Calculated properties

1. substitutional Ga at the Co site 1.9 Å below the Co/Si-terminated CoSi<sub>2</sub>(110) surface: rev-vdW-DF2 (remark: metastable, as a structure with a displaced host atom lies lower) height of Ga above the clean surface's top atoms -1.77 Å, displacement of Ga from the lattice site 0.16 Å, distance from Ga to the nearest Si 2.51 Å, Bader charge of Ga -0.32 e, largest displacement of a host atom 0.41 Å